DFT results

DFT-HSE06 run on WPt2, (010) thin film, about 8 Å thick finished: work function = 5.1 eV
DFT-PBEsol run on UFe2B6 in Immm, #71 finished: density of states within about 0.4 eV of the Fermi level = 0.753 states/eV per atom, spin polarisation near the Fermi level = 18.00 %, largest spin moment on one atom = 0.729 μB
DFT (LDA) run on ordered MgIn0.5Ga0.5 in P4/mmm, #123, neutral Ga vacancy, 32-atom cell, from the pure elements (remark: doubtful: it includes the strain energy of another functional's geometry) finished: formation energy = 0.6 eV
DFT-HSE06 run on Mg2Ge (dimagnesium germanide) in P31m, #157, substitutional Pb impurity at the Mg site (4-fold site), 1 in 18 finished: substitution energy = 1.6 eV
DFT-PBEsol run on SrZrPd2 in P4/mmm, #123 finished: density of states within about 0.4 eV of the Fermi level = 0.607 states/eV per atom
DFT-HSE06 run on Cs3H2F in I4/mmm, (100) surface, 10.8 Å film finished: surface energy = 0.2 J/m2
DFT-r2SCAN run on ZrTaNb4N6 in P3m1, #156, neutral Nb vacancy (site 2 of 4), 48-atom cell finished: density of states within about 0.4 eV of the Fermi level = 0.280 states/eV per atom
DFT-HSE06 run on W3B2 in P4/mbm, (101) surface, 5.6 Å film finished: density of states within about 0.2 eV of the Fermi level = 0.373 states/eV per atom
DFT-r2SCAN run on Nb3MoRu2 in P4/mmm, #123, (110) surface, 4.5 Å film (remark: doubtful) finished: density of states within about 0.2 eV of the Fermi level = 0.885 states/eV per atom
DFT-r2SCAN run on Mg2VO3 in C2/m, #12, neutral Mg antisite on the vanadium site, 48-atom cell (remark: doubtful: the run may have ended in a false, metastable or unconverged electronic or spin state) finished: net spin moment of the cell = 1 μB
DFT-HSE06 run on NiSe in P-3m1 finished: calculated band gap = 0.0 eV
r2SCAN+D3(BJ) run on Cd6S4SeTe in R3, #146, substitutional Al impurity at the Cd site (next to 3 S and 1 Se), 1 in 12 finished: substitution energy = 0.5 eV
DFT-r2SCAN run on ordered In0.25Al0.75As0.25Sb0.75 in Pm, #6, substitutional Si impurity at the Sb site (next to 2 Al and 2 In), 1 in 12 finished: calculated widest gap near the Fermi level = 0.557 eV, calculated gap between filled and empty levels = 0.000 eV
DFT-PBEsol run on HfAg4Au4 in Cm finished: volume = 17 Å³/atom
DFT-r2SCAN run on Sr10Si10O in C2/m, Ba substituting for Sr (14-fold site), 1 in 20 finished: density of states within about 0.4 eV of the Fermi level = 0.283 states/eV per atom
SevenNet-0+D3(BJ) (machine-learned potential) run on InBN2 in I-42d, #122 (remark: without LO-TO splitting) finished: highest zone-center phonon frequency = 804 cm-1
DFT-HSE06 run on SrPS3 in P21/c finished: calculated widest gap near the Fermi level = 4.306 eV, calculated gap between filled and empty levels = 4.306 eV
HSE12 run on CaAu3Zn3 in P63/m, #176, (0001) surface, 8.4 Å film finished: calculated band gap = 0.0 eV
DFT-r2SCAN run on Ga4B2As3Sb3 in P3m1, #156, substitutional Sn impurity at the Ga site (site 2 of 4), 25% Sn finished: calculated gap between filled and empty levels = 0.000 eV
DFT-HSE06 run on W4MoGe5Si5 in P1, Bi substituting for Ge (next to 2 Ge, 3 Si and 5 W), 1 in 10 (remark: doubtful: it includes the strain energy of another functional's geometry) finished: substitution energy = 3.3 eV
DFT-r2SCAN run on MgYAl4 in Immm, #71, (100) surface, 11.2 Å film finished: density of states within about 0.2 eV of the Fermi level = 0.463 states/eV per atom
r2SCAN+SOC run on YIn2SnSe4 in P2/m, #10, substitutional Bi impurity at the Sn site, 1 in 4 (remark: doubtful: it includes the strain energy of another functional's geometry) finished: substitution energy = 0.1 eV
PBEsol+U+SOC run on CsRbMnI6 in F-43m, #216 finished: calculated band gap = 0.0 eV
DFT-HSE06 run on Ba4SbTe2Cl in I4/mmm, #139 finished: lattice constant a = 6.956 Å, lattice constant c = 14.03 Å, density = 4.705 g/cm³, mean distance to the nearest neighbour = 3.449 Å, shortest distance between two atoms = 3.401 Å
DFT-r2SCAN run on FePdNi4 in C2/m, #12, (110) surface, 6.4 Å film finished: density of states within about 0.2 eV of the Fermi level = 0.839 states/eV per atom, spin polarisation near the Fermi level = -64.68 %, largest spin moment on one atom = 3.264 μB
TASK run on VW2Cr3 in P4/mmm, #123, (110) surface, 8.4 Å film finished: density of states within about 0.2 eV of the Fermi level = 0.740 states/eV per atom
SOGGA run on PtSbSe in P213, #198, (001) surface, 12.7 Å film finished: work function = 4.7 eV
DFT-HSE06 run on SrMg5In6 in Cmmm, #65 finished: density of states within about 0.4 eV of the Fermi level = 0.349 states/eV per atom
r2SCAN+SOC run on La2PdSi3 in Fmmm, Y substituting for La (next to 4 Pd and 8 Si), 1 in 8 (remark: doubtful: it includes the strain energy of another functional's geometry) finished: substitution energy = 0.1 eV
MACE-MPA-0 (machine-learned potential) run on TaIrO4 in C2/m, #12, neutral Ir antisite on the Ta site, 48-atom cell, from the pure elements finished: formation energy = 7.9 eV
DFT-HSE06 run on AgSbTe in C2/m, #12 (remark: doubtful: it relaxed to a cell whose proportions differ from the given one's by over 8%) finished: calculated band gap = 0.2 eV
DFT-HSE06 run on RbCdGeAs2 in P-1, #2, (110) surface, 12.5 Å film finished: calculated smallest direct gap = 1.522 eV